formula  case  method  remark  r(Ta-H) [angstrom]  min. Ta-Ta bond distance [angstrom]  longest Ta-Ta bond distance [angstrom]  length of the Ta-N bond to the adsorbed species [angstrom]
bare Ta(110) surface  surface Ta atom (bonded to H and 10 Ta, and to N of the adsorbate; 0.1 Å above the adsorbate-free surface's top heavy atom) beside the adsorbed product of the step N2H4 → NHNH2* + H* (N2H4 dissociates at a bond to H), θ = 0.81 nm⁻²  r2SCAN+rVV10  the product may have lower forms  2.01  2.82  3.45  2.22